hexagonal TaSi$_{2}$
functional: TASK
remark: not checked against measurements
a-axis ρ₀λ figure of merit in the constant-mean-free-path approximation: 19.2 ×10⁻¹⁶ Ω m²
ρλ along the c axis at constant λ: 20.7 ×10⁻¹⁶ Ω m²
product of bulk resistivity and electron mean free path, averaged over current directions, with constant mean free path: 19.7 ×10⁻¹⁶ Ω m²

amorphous InGaZnO4 of low density (5.24 g/cm³), O atom (bonded to 2 In, 1 Ga and 1 Zn at 1.87 to 2.56 Å), defect-free, quenched sample 5
functional: r²SCAN
remark: such values missed their lab check; a learned potential made the glass
¹⁷O QCC (C_Q): 2.84 MHz
electric field gradient asymmetry parameter: 0.22

amorphous Ga-Zn-O with Ga:Zn = 5:1, O atom (bonded to 3 Ga; to 4 Ga without the defect; 2.05 Å from the defect) at an O vacancy (charge +2; the missing O was bonded to 3 Ga; nearest metals Ga at 2.3 Å, Ga at 2.3 Å, Ga at 2.6 Å, Ga at 2.8 Å and Ga at 3.5 Å)
functional: r²SCAN
remark: such values missed their lab check; a learned potential made the glass
¹⁷O QCC (C_Q): 4.22 MHz
electric field gradient asymmetry parameter: 0.47

alpha-quartz SiO$_{2}$, carbon-zirconium pair (CSi–ZrSi), charge 0, C1 symmetry, local vibrational mode: the highest of 5, in a phonon gap
functional: r²SCAN
remark: the structure may be metastable in r2SCAN
proportion of the vibrational mode's kinetic energy localised on the carbon of the defect: 0.38
fraction of the mode's kinetic energy on a nearby O atom (larger contribution of 2 such atoms): 0.11
normalized kinetic energy distribution (KED) weight in the mode for a neighboring O atom 1.39 Å away from the defect's C: 0.09
squared amplitude of the normalized mass-weighted eigenvector on a nearby O atom (smaller value of 2 such atoms): 0.04
normalized kinetic energy distribution (KED) weight in the mode for a neighboring O atom 1.36 Å away from the defect's C: 0.02
tilt of the defect C atom's oscillation direction away from the c-axis: 13 degrees

amorphous In-Ga-Zn-O (In:Ga:Zn = 2:2:1), In atom (bonded to 5 O; to 6 O without the defect; 3.42 Å from the defect) at interstitial H (charge -1; as a hydroxyl; nearest metals In at 2.6 Å, Ga at 2.7 Å, In at 2.8 Å, In at 2.9 Å and In at 2.9 Å)
functional: r²SCAN
remark: such values missed their lab check, which had only other elements; a learned potential made the glass; the structure isn't a minimum in HSE06; metals trap two of the electrons, and in HSE06 such forms are almost never as stable as charge +1; includes a lasting rearrangement of the glass
quadrupole coupling constant C_Q of ¹¹⁵In: -267 MHz
electric field gradient asymmetry parameter: 0.71

silicon (100)-(2×1) with a single fluorine on each dimer atom, etch step (*Si)2(*SiF)Si• + CHF3(g) → (*Si)2(*SiF)SiF + CHF2(g) (the dangling bond taking F from CHF3), cell area 1.18 nm²
functional: rev-vdW-DF2//r²SCAN+rVV10
remark: not checked against measurements
pre-reaction adsorption energy, negative for a bound state: -0.25 eV
E$_{rxn}$, isolated reactants to isolated products: -0.19 eV
ΔE from separated reactants to adsorbed products, prior to desorption: -0.43 eV
desorption energy (E$_{des}$) of the gas-phase product: 0.24 eV

the reaction cyclo[C(CH2)CHCHCHCH]* + O* → cyclo[C(CH)CHCHCHCH]* + OH* on Ru(0001)
functional: harmonic transition-state theory on rev-vdW-DF2
remark: this method missed its lab check on barriers
log10 k$_{fwd}$ (s⁻¹ per site, unit coverages) at 200 °C: -3.9
log10 k$_{fwd}$ (s⁻¹ per site, unit coverages) at 300 °C: -0.9
log10 k$_{fwd}$ (s⁻¹ per site, unit coverages) at 400 °C: 1.2
log10(k$_{rev}$/s⁻¹) at 300 °C, per site at unit coverages: 5.9

the aqueous cleavage of the B-F bond of [B(OH)2F-F]⁻ by acid hydrolysis with H3O⁺, 3 further explicit waters, etchant at 1 mol/L, dissociative path
functional: ωB97M-V/C-PCM//B3LYP-D4
remark: this method missed its lab check; the change with temperature is unreliable
common logarithm of the transition-state theory (TST) rate per bond per second in 1 molar etchant at 80 °C: 5.5
common logarithm of the transition-state theory (TST) rate per bond per second in 1 molar etchant at 160 °C: 6.3

4H-SiC, germanium incorporated on the carbon sublattice (GeC), 4H, C(h) site, charge state +2, 2 unpaired electrons
functional: r²SCAN + T-matrix
remark: not checked against measurements; the defect's scattering is probably a little low; a weak resonance can come from the cell's size; leaves out scattering by the defect's spin or reorientation; rough, as its electronic state depends on the k-points; the force constants are rough; sensitive to a small gap between the defect's levels
phonon-scattering resonance frequency f$_{res}$: 4.6 THz

reaction GeF$_{4}$(NH$_{3}$)(g) + e⁻ → GeF$_{4}$(g) + NH$_{3}$⁺(g) + 2e⁻
functional: r²SCAN-D4//ωB97X-D3(BJ)
remark: not checked against measurements
thermochemical threshold at 0 K: 10.72 eV

SrTiO$_{3}$ (perovskite), (001) film clamped to the lattice of SrIrO3, space group Ima2, pseudocubic axes a ≤ b
functional: GGA-PBEsol
remark: the same calculation in r2SCAN+rVV10 missed its lab check; the cell is polar, so this may be a frozen ferroelectric's response; r2SCAN+rVV10 missed a lab check of how strain shifts anatase's soft mode; omits the quantum motion that keeps real SrTiO3 non-polar
polar soft-mode frequency ω$_{SM}$ along a: 31 cm^-1
frequency of the soft mode polarized along b: 31 cm^-1
c-axis soft-mode frequency: 46 cm^-1
soft-mode share of the a-axis lattice permittivity: 0.44
Δε$_{soft}$/ε$_{ion}$ along b: 0.44
relative weight of the soft mode in the phonon part of the permittivity (E ∥ c): 0.32

HNEt2 adsorbed on bare CoSi2(111), ending in a Si-Co-Si trilayer, coverage 0.91 per nm², intact
functional: rev-vdW-DF2
min. d(N–Si), adsorbate N to surface Si: 2.00 Å